Calculations on a TiAl₂(010) slab (Pmmn) (thickness t = 9.4 Å) with r2SCAN+rVV10 yield a work function Φ of 4.1 eV.
Calculations on the (0001) surface of Zr3In (P63/mmc) (10.3 Å film) with r2SCAN meta-GGA yield a surface energy σ of 1.7 J/m^2.
Calculations on a neutral missing As atom (site 2 of 5) in Ga₆As₅Sb (Pm) (48-site supercell, all Δμ = 0 relative to the elemental phases) with HSE06 hybrid DFT (remark: doubtful: it includes the strain energy of another functional's geometry) yield a defect formation enthalpy ΔHf of 3.8 eV.
With r2SCAN meta-GGA, we obtain for AuZn₄Ga (P4/mmm) a lattice parameter a of 3.442 Å and a c of 7.830 Å.
Calculations on the (11-20) surface of PtNi3Al6 (P3m1) (6.1 Å film) with DFT (PBEsol) yield a work function Φ of 4.7 eV.
Calculations on a neutral Sc-on-Y antisite defect (7-fold site) in La₂Y₂Sc₂O₉ (Cm) (calculated in a cell of 30 atoms) with HSE06 hybrid DFT yield a calculated widest band gap in the vicinity of the Fermi level of 5.413 eV and a calculated HOMO-LUMO gap of 5.413 eV.
Calculations on a neutral Sn self-interstitial in ZrTi₆Sn₄ (R3̄m) (calculated in a cell of 33 atoms) with DFT (PBEsol) yield a near-Fermi-level density of states (DOS, window half-width ≈ 0.4 eV) of 0.927 states/eV per atom.
Calculations on TiMo₂TaSe₈ (Pmm2) with optB88-vdW yield a near-Fermi-level density of states (DOS, window half-width ≈ 0.4 eV) of 0.597 states/eV per atom.
With DFT-LDA, we obtain for a monoclinic ScOF(010) slab (thickness t = 5.1 Å) (remark: doubtful: it includes the strain energy of another functional's geometry) a surface energy σ of 2.2 J/m^2.
Calculations on a neutral missing Cu atom (site 1 of 4) in Pt₃Cu₇ (P1̄) (30-atom simulation cell, Pt-rich chemical potentials) with r2SCAN meta-GGA yield a defect formation enthalpy ΔHf of 1.2 eV.
Calculations on NaMgCuF₆ (P312) with DFT (PBEsol) yield a formation energy of -2.4 eV atom⁻¹.
Calculations on a neutral missing Ga atom (site 3 of 4) in Ga₄Al₂BP₇ (R3m) (calculated in a cell of 56 atoms) with optB86b-vdW yield a calculated HOMO-LUMO gap of 0.000 eV.
Calculations on the neutral H interstitial in Tl₂InBiBr₆ (R3) (30-site supercell, all Δμ = 0 relative to the elemental phases) with HSE06 hybrid DFT (remark: doubtful: it includes the strain energy of another functional's geometry) yield a defect formation enthalpy ΔHf of 1.4 eV.
With DFT (PBEsol), we obtain for a HfMnO₄(010) slab (P2/c) (thickness t = 15.4 Å) (remark: not the ground state) a surface energy σ of 1.0 J/m^2.
With HSE12, we obtain for a neutral Se vacancy (next to 3 Cu and 1 In) in Cu2InSe2S (Cc) (36-atom cell) a near-Fermi-level density of states (DOS, window half-width ≈ 0.4 eV) of 0.309 states/eV per atom.
Calculations on a sheet of BSe (Fmm2) (1 layer) with DFT-LDA (remark: doubtful: it includes the strain energy of another functional's geometry) yield a formation energy of -0.1 eV atom⁻¹.